When Mg on the In site (Mg_In) (next to 1 As and 3 Sb) in In2AlAsSb2 in P3m1 (at a (0001) biaxial strain of +2% (ordered structure's axes), site fraction 1/8) is calculated with LDA, the substitutional energy is 0.21 eV.
When a neutral vacancy on the Pt sublattice (V_Pt) in zirconium platinum silicide (ZrPtSi) in Pnma (24-atom supercell, referenced to the pure elements) is calculated with PET-OMAD-S (machine-learned potential), the formation enthalpy is 3.10 eV.
We ran PBE on Li substituting for Cd in CdZnTe2 in P3m1 (under -0.5% of biaxial strain in the (0001) plane, 11.1% Li) and found that its length of lattice vector a is 4.474 Å, its c-axis lattice parameter is 7.474 Å, its avg. dopant–NN distance (4 neighbors) is 2.710 Å and its ΔV_atom/V_atom is -0.380 %.
When LaTiGe2 in Cmcm is calculated with LDA, the N(E) within ~0.2 eV of EF is 0.648 states/eV per atom.
When mercury tin nitride (HgSnN2) in P3m1 is calculated with PET-OMat-S (machine-learned potential), the softest optical mode frequency at q = 0 (negative if unstable) is 48.28 cm⁻¹.
We ran PET-OMAD-S (machine-learned potential) on a neutral vacancy on the Na sublattice (V_Na) in Au-Na compound Au2Na in Fd-3m (supercell of 24 atoms, under sodium-rich conditions) and found that its formation enthalpy is 1.31 eV.
We ran SevenNet-l3i5 (machine-learned potential) on O substituting for N in rock-salt ZrN in Fm-3m (1 in 27) and found that its substitutional energy is -1.44 eV.
When the Cd5HgSe3Te3(010) surface in Cm (film 13.4 angstroms in thickness) is calculated with PBE, the E_vac − E_CBM is 4.38 eV.
When the Hg3Zn2SeTe4(11-20) surface in R3m (film 8.8 angstroms in thickness) is calculated with r2SCAN+D4, the IP is 5.29 eV.
We ran PBE+D3(BJ) on a two-dimensional crystal of hafnium zirconium selenide (HfZrSe6) in Pm (1 ML) and found that its formation energy is -1.00 eV per atom.
When Ba2Sr3CdO6 in Pmm2 is calculated with PBE+D3 (remark: doubtful), the harmonic average of the effective mass of holes over crystal directions is 0.901 m₀.
When neutral Ga on the In site (Ga_In) in indium gallium aluminum oxide (In2GaAlO6) in P-6m2 (30-atom supercell, referenced to the pure elements) is calculated with LAK (remark: doubtful: it includes the strain energy of another functional's geometry), the formation enthalpy is -0.30 eV.
When titanium vanadium silicide (TiVSi4) in Amm2 is calculated with SevenNet-0 (machine-learned potential), the volume is 13.6 Å3/atom.
When the Ag-Mg-Zn compound AgMgZn in Cmcm is calculated with r²SCAN, the volume is 17.8 Å3/atom.
When the (100) surface of HfO2 in Pca21 (10.5 Å film) is calculated with PBEsol, the E_vac − E_CBM is 2.96 eV. Experiment gives HfO2 (phase not stated) an electron affinity of 2.5 eV.
We ran PET-MAD-S 1.6+D3(BJ) (machine-learned potential) on Al2In2P2AsSb in Pmm2 and found that its longitudinal wave speed cL in a polycrystal is 4.891 km s⁻¹, its polycrystalline transverse sound velocity is 2.664 km s⁻¹ and its Debye temperature from elastic constants is 301.3 K.
We ran PET-OMat-S (machine-learned potential) on gallium aluminum nitride (GaAlN2) in P3m1 and found that its formation energy is -0.99 eV per atom.
When a sheet of rhombohedral Bi2Se3 in R-3m (2 layers) is calculated with LDA, the IP is 5.91 eV.
We ran MACE-MPA-0 (machine-learned potential) on the delafossite PrCuO2(11-20) surface (film 3.7 angstroms in thickness) and found that its surface formation energy is 0.71 J m⁻².
When Ga2AlInO6 in Cm is calculated with SevenNet-l3i5 (machine-learned potential), the volume is 11.6 Å3/atom.
We ran PBE+D3(BJ) on a two-dimensional crystal of 2H-stannic sulfide in P-3m1 (4-layer) and found that its E_vac − E_CBM is 5.22 eV. Experimentally, SnS2 (P-3m1) has an electron affinity of 4.24 eV.
We ran LDA on a two-dimensional crystal of CdI2-type anhydrous magnesium chloride (4-layer) and found that its energy of cleavage is 0.17 J m⁻².
When nickel cobalt sulfide (NiCoS2) in P-3m1 is calculated with MACE-MPA-0 (machine-learned potential), the formation energy is -0.27 eV per atom.
When zinc gallium indium oxide (Zn2GaIn3O8) in R-3m is calculated with MACE-MPA-0+D3(BJ) (machine-learned potential), the G_Hill is 60.07 GPa, the isotropic Young's modulus in the Voigt–Reuss–Hill (VRH) scheme is 158.7 GPa, the elastic modulus C11 is 231.7 GPa, the elastic modulus C12 is 107.6 GPa, the elastic modulus C13 is 99.39 GPa and the elastic modulus C33 is 252.3 GPa.
We ran r2SCAN+rVV10 on L12 Pd3Au and found that its volume is 15.3 Å3/atom.
When neutral Al on the As site (Al_As) (next to 3 Al and 1 Ga) in Ga2AlPAs2 in P3m1 (24-atom supercell, referenced to the pure elements) is calculated with vdW-DF2 (remark: doubtful: it includes the strain energy of another functional's geometry), the formation enthalpy is 2.66 eV.
We ran PBE on the (010) surface of Cu2SnS3 in Cc (11.4 Å film) (remark: doubtful: it includes the strain energy of another functional's geometry) and found that its surface formation energy is 0.45 J m⁻².
We ran vdW-DF-cx on the (010) surface of barium aluminum silicide (Ba3Al2Si2) in Immm (film 10.2 angstroms in thickness) and found that its N(E) within ~0.2 eV of EF is 0.630 states/eV per atom.
We ran PET-OMat-S (machine-learned potential) on PbSnSSe in R3m and found that its volume is 27.5 Å3/atom.
When gadolinium yttrium aluminum oxide (GdYAl2O6) in R32 is calculated with HSEsol (remark: doubtful: the step to a band edge, which was taken from another method's bands, may not hold here), the calculated energy gap is 6.60 eV.
When the (11-20) surface of mercury zinc selenide (HgZnSe2) in R3m (film 6.2 angstroms in thickness) is calculated with PBEsol, the surface formation energy is 0.28 J m⁻².
When a two-dimensional crystal of Hf2SSe2Te is calculated with PBEsol, the work function φ is 4.90 eV.